Within PBEsol, In5NP4 (R3m, rhombohedral) is found to have a bulk modulus B of 72 GPa.
Within r2SCAN+D3(BJ), AlGaInBP4 (I-4, tetragonal) is found to have a mean electronic dielectric constant ε∞ of 9.469 and a n_avg (long-wavelength limit, mean over directions) of 3.077.
Within LDA, Nb2SiC (P6_3/mmc, hexagonal) is found to have an average DOS within approximately ±0.2 eV of the Fermi level of 0.356 states/eV per atom.
Within PBEsol, TlAsF6 (R-3, rhombohedral) is found to have a formation enthalpy of -2.15 eV/atom.